DFT results

tetragonal ordered Sr$_{0.25}$Ca$_{0.75}$S [No. 123], -1.5% uniaxial deformation along [110] by vdW-DF2 (remark: without LO-TO splitting) -> highest phonon wavenumber at q = 0 (without LO–TO splitting) 275 cm⁻¹
cubic Li$_{3}$SbS$_{4}$ [No. 215], +1% (001) biaxial strain by DFT (PBEsol) (remark: without LO-TO splitting) -> highest phonon wavenumber at q = 0 (without LO–TO splitting) 398 cm⁻¹
MgCdZn2 [I4/mmm], on the lattice of MgAuZn2 by DFT (PBEsol) (remark: without LO-TO splitting) -> highest phonon wavenumber at q = 0 (without LO–TO splitting) 276 cm⁻¹
monoclinic AlNaSe$_{2}$ [No. 15] by HISS (remark: without LO-TO splitting) -> highest phonon wavenumber at q = 0 (without LO–TO splitting) 438 cm⁻¹
tetragonal CrTa$_{3}$ [No. 123], +2% (100) biaxial strain by DFT (LDA) (remark: without LO-TO splitting) -> highest phonon wavenumber at q = 0 (without LO–TO splitting) 259 cm⁻¹
tetragonal Ag$_{2}$BaP$_{2}$ [No. 139] by DFT (r2SCAN) (remark: without LO-TO splitting) -> highest phonon wavenumber at q = 0 (without LO–TO splitting) 358 cm⁻¹
InGaO2 [P3m1] by rVV10 (remark: without LO-TO splitting) -> highest phonon wavenumber at q = 0 (without LO–TO splitting) 460 cm⁻¹
rhombohedral Sn$_{2}$Se$_{3}$ [No. 166] by rVV10 (remark: without LO-TO splitting) -> highest phonon wavenumber at q = 0 (without LO–TO splitting) 186 cm⁻¹
Ca2LaNi [P4mm] by PET-OMat-S (machine-learned potential) (remark: without LO-TO splitting) -> highest phonon wavenumber at q = 0 (without LO–TO splitting) 168 cm⁻¹
tetragonal ordered Ga$_{0.4}$Al$_{0.6}$N [No. 139], +2.4% [110]/[001] shear strain by DFT (r2SCAN) (remark: without LO-TO splitting) -> highest phonon wavenumber at q = 0 (without LO–TO splitting) 800 cm⁻¹
tetragonal ordered Zn$_{2}$Se$_{0.5}$S$_{0.5}$Po [No. 82], +1% uniaxial deformation along [110] by PET-MAD-S 1.6 (machine-learned potential) (remark: without LO-TO splitting) -> highest phonon wavenumber at q = 0 (without LO–TO splitting) 270 cm⁻¹
orthorhombic Hg$_{3}$S$_{2}$Se [No. 31] by PET-OMAD-S (machine-learned potential) (remark: without LO-TO splitting) -> highest phonon wavenumber at q = 0 (without LO–TO splitting) 269 cm⁻¹
trigonal ordered In$_{0.5}$Ga$_{0.5}$Bi [No. 156] by DFT (r2SCAN) (remark: without LO-TO splitting) -> highest phonon wavenumber at q = 0 (without LO–TO splitting) 178 cm⁻¹
trigonal ZnCd$_{2}$Te$_{3}$ [No. 156], -0.5% (0001) biaxial strain by Stillinger-Weber (force field) (remark: without LO-TO splitting) -> highest phonon wavenumber at q = 0 (without LO–TO splitting) 264 cm⁻¹
trigonal ordered In$_{0.5}$Ga$_{0.5}$S$_{0.25}$Te$_{0.75}$ [No. 156], +3% equibiaxial strain in (0001), other strain components zero by rVV10 (remark: without LO-TO splitting) -> highest phonon wavenumber at q = 0 (without LO–TO splitting) 250 cm⁻¹
monoclinic YAs$_{2}$P [No. 6] by PET-OMat-S (machine-learned potential) (remark: without LO-TO splitting) -> highest phonon wavenumber at q = 0 (without LO–TO splitting) 324 cm⁻¹
monoclinic PtTi$_{2}$HfS$_{8}$ [No. 12] by DFT (r2SCAN) (remark: without LO-TO splitting) -> highest phonon wavenumber at q = 0 (without LO–TO splitting) 353 cm⁻¹
PbMgC2O6 [R-3] by HISS (remark: without LO-TO splitting) -> highest phonon wavenumber at q = 0 (without LO–TO splitting) 1527 cm⁻¹
tetragonal CuPt$_{2}$Y [No. 123] by DFT (r2SCAN) (remark: without LO-TO splitting) -> highest phonon wavenumber at q = 0 (without LO–TO splitting) 204 cm⁻¹
cubic Be$_{2}$Si [No. 225] by HISS (remark: without LO-TO splitting) -> highest phonon wavenumber at q = 0 (without LO–TO splitting) 452 cm⁻¹
orthorhombic Ni$_{2}$TaZr$_{3}$ [No. 42] by SevenNet-0 (machine-learned potential) (remark: without LO-TO splitting) -> highest phonon wavenumber at q = 0 (without LO–TO splitting) 202 cm⁻¹
orthorhombic Ag$_{2}$O$_{3}$ [No. 43], +1.5% uniaxial deformation along [001] by hybrid DFT (HSE06) (remark: without LO-TO splitting) -> highest phonon wavenumber at q = 0 (without LO–TO splitting) 603 cm⁻¹
cotunnite-type MgH$_{2}$ by DFT (PBEsol) (remark: without LO-TO splitting) -> highest phonon wavenumber at q = 0 (without LO–TO splitting) 1240 cm⁻¹
VRu5 [Cmmm], on the lattice of VNi5 by DFT (PBEsol) (remark: without LO-TO splitting) -> highest phonon wavenumber at q = 0 (without LO–TO splitting) 395 cm⁻¹